{"compound": "ordered Si0.5Ge0.5", "space_group": "R3m, rhombohedral", "method": "PBEsol", "calculated lowest direct bandgap [eV]": 0.715}
{"compound": "Bi2Al2As3I3", "system": "freestanding sheet", "method": "HSE06", "calculated lowest direct bandgap [eV]": 1.466}